Calculated properties

1. ordered Hf<sub>0.5</sub>Zr<sub>0.5</sub>O<sub>2</sub> in Pc, Ta-O pair (Ta<sub>Hf</sub>–O<sub>i</sub>), polar orthorhombic phase, Hf and Zr in alternate (001) planes, charge -2, spin 1/2, about C1 symmetry, nucleus: Zr with 7 O at 2.03 to 2.30 Å, 3.42 Å from the atom with the most spin: PBEsol on HSE06 geometries (remark: not checked against measurements) quadrupole interaction constant eQV_zz/h for zirconium-91 33.3 MHz
2. *CH<sub>3</sub>CH(CH<sub>3</sub>)OH → *CH<sub>3</sub>CH(CH<sub>2</sub>)OH + *H on PF<sub>3</sub>*-precovered Mo(110), 3.6 PF<sub>3</sub>* nm⁻², surface cell area 1.12 nm²: rev-vdW-DF2 (remark: this method missed its lab check on clean surfaces' barriers; any barrier to entering the layer is left out) TS energy vs. gas-phase reactant -0.77 eV
3. gaseous NHSiMe3, name: trimethylsilylaminyl radical: G0W0@ωB97X-D3(BJ)//ωB97X-D3(BJ) (remark: not checked against measurements) E<sub>B</sub> of occupied level 1 (numbered from the HOMO, degenerate levels grouped) 10.0 eV, E<sub>B</sub> of occupied level 2 (numbered from the HOMO, degenerate levels grouped) 10.6 eV, E<sub>B</sub> of occupied level 3 (numbered from the HOMO, degenerate levels grouped) 11.3 eV, E<sub>B</sub> of occupied level 4 (numbered from the HOMO, degenerate levels grouped) 11.5 eV, E<sub>B</sub> of occupied level 5 (numbered from the HOMO, degenerate levels grouped) 12.2 eV, E<sub>B</sub> of occupied level 6 (numbered from the HOMO, degenerate levels grouped) 13.2 eV
4. gaseous Ta(OEt)4, name: tetraethoxotantalum: G0W0@ωB97X-D3(BJ)//ωB97X-D3(BJ) (remark: not checked against measurements) E<sub>B</sub> of occupied level 13 (numbered from the HOMO, degenerate levels grouped) 15.9 eV, E<sub>B</sub> of occupied level 14 (numbered from the HOMO, degenerate levels grouped) 16.2 eV, E<sub>B</sub> of occupied level 15 (numbered from the HOMO, degenerate levels grouped) 20.0 eV, E<sub>B</sub> of occupied level 16 (numbered from the HOMO, degenerate levels grouped) 20.2 eV, E<sub>B</sub> of occupied level 17 (numbered from the HOMO, degenerate levels grouped) 23.7 eV, E<sub>B</sub> of occupied level 18 (numbered from the HOMO, degenerate levels grouped) 29.9 eV